{"formula": "beta-Ga2O3", "sg": "C2/m", "case": "Ca on Ga's site next to interstitial Ga, charge +1, spin 1/2, on the Ga site with 6 O at a mean 2.00 Å, about C1 symmetry, nucleus: Ga with 4 O at 1.82 to 2.12 Å and 1 Ga at 2.47 Å, part of the defect and with the most spin", "xc": "HSE06", "remark": "this charge is never the stable one; the isotropic part lacks core polarization", "⁶⁹Ga principal hyperfine coupling constant (smallest in magnitude) [MHz]": 2061, "⁶⁹Ga A-tensor eigenvalue of intermediate magnitude [MHz]": 2064, "⁶⁹Ga principal hyperfine coupling constant (largest in magnitude) [MHz]": 2283}
{"formula": "zinc-blende gallium phosphide", "case": "O-on-P substitution next to a Mg-on-Ga substitution (O_P–Mg_Ga), charge -1, spin 1/2, about Cs symmetry, nucleus: Ga with 4 P at 2.35 to 2.36 Å, 3.87 Å from the atom with the most spin, mean of 2 alike", "xc": "HSE06", "remark": "the isotropic part lacks core polarization", "⁶⁹Ga principal hyperfine coupling constant (smallest in magnitude) [MHz]": 133, "⁶⁹Ga A-tensor eigenvalue of intermediate magnitude [MHz]": 136, "⁶⁹Ga principal hyperfine coupling constant (largest in magnitude) [MHz]": 153}
{"formula": "zinc-blende gallium arsenide", "sg": "F-43m, no. 216", "case": "Zn-on-Ga substitution next to Ga on the As site (Zn_Ga–Ga_As), charge 0, spin 1/2, about Cs symmetry, nucleus: Ga with 4 As at 2.45 to 2.46 Å, 6.16 Å from the atom with the most spin, mean of 2 alike", "xc": "HSE06", "remark": "probably depends on the cell's size; the isotropic part lacks core polarization", "⁶⁹Ga principal hyperfine coupling constant (smallest in magnitude) [MHz]": 4.77, "⁶⁹Ga A-tensor eigenvalue of intermediate magnitude [MHz]": 5.49, "⁶⁹Ga principal hyperfine coupling constant (largest in magnitude) [MHz]": 23.2}
{"formula": "hexagonal gallium nitride", "case": "Ca-on-Ga substitution next to an Al-on-Ga substitution (Ca_Ga–Al_Ga), charge 0, spin 1/2, about C1 symmetry, nucleus: Ga with 4 N at 1.92 to 1.98 Å, 1.98 Å from the atom with the most spin", "xc": "HSE06", "remark": "the isotropic part lacks core polarization", "⁶⁹Ga principal hyperfine coupling constant (smallest in magnitude) [MHz]": -79.4, "⁶⁹Ga A-tensor eigenvalue of intermediate magnitude [MHz]": -83.2, "⁶⁹Ga principal hyperfine coupling constant (largest in magnitude) [MHz]": -87.3}
{"formula": "IGZO (InGaZnO4)", "sg": "P2/m, no. 10", "case": "Co-on-Ga substitution (Co_Ga), Ga and Zn ordered in rows, charge -1, spin 3/2, about Cs symmetry, nucleus: Ga with 5 O at 1.85 to 2.20 Å, 3.31 Å from the atom with the most spin, mean of 2 alike", "xc": "HSE06", "remark": "the isotropic part lacks core polarization", "⁶⁹Ga principal hyperfine coupling constant (smallest in magnitude) [MHz]": 6.49, "⁶⁹Ga A-tensor eigenvalue of intermediate magnitude [MHz]": 7.37, "⁶⁹Ga principal hyperfine coupling constant (largest in magnitude) [MHz]": 8.52}
{"formula": "wurtzite aluminum nitride", "sg": "P63mc, no. 186", "case": "O-on-N substitution next to a Ga-on-Al substitution (O_N–Ga_Al), charge 0, spin 1/2, about Cs symmetry, nucleus: Ga with 3 N at 1.96 to 1.97 Å, part of the defect and with the most spin", "xc": "HSE06", "remark": "this charge is never the stable one; the isotropic part lacks core polarization", "⁶⁹Ga principal hyperfine coupling constant (smallest in magnitude) [MHz]": 2713, "⁶⁹Ga A-tensor eigenvalue of intermediate magnitude [MHz]": 2716, "⁶⁹Ga principal hyperfine coupling constant (largest in magnitude) [MHz]": 2967}
{"formula": "alpha-alumina", "case": "N-on-O substitution next to a Ga-on-Al substitution (N_O–Ga_Al), charge 0, spin 1/2, about C1 symmetry, nucleus: Ga with 1 N at 1.89 Å and 5 O at 1.90 to 2.09 Å, part of the defect, 1.89 Å from the atom with the most spin", "xc": "HSE06", "remark": "the isotropic part lacks core polarization", "⁶⁹Ga principal hyperfine coupling constant (smallest in magnitude) [MHz]": -77.6, "⁶⁹Ga A-tensor eigenvalue of intermediate magnitude [MHz]": -89.9, "⁶⁹Ga principal hyperfine coupling constant (largest in magnitude) [MHz]": -90.5}
{"formula": "low quartz (silica)", "case": "Sn-on-Si substitution next to a Ga-on-Si substitution (Sn_Si–Ga_Si), charge 0, spin 1/2, about C1 symmetry, nucleus: Ga with 4 O at 1.75 to 1.98 Å, part of the defect, 1.98 Å from the atom with the most spin", "xc": "HSE06", "remark": "the isotropic part lacks core polarization", "⁶⁹Ga principal hyperfine coupling constant (smallest in magnitude) [MHz]": -45.6, "⁶⁹Ga A-tensor eigenvalue of intermediate magnitude [MHz]": -47.4, "⁶⁹Ga principal hyperfine coupling constant (largest in magnitude) [MHz]": -50.6}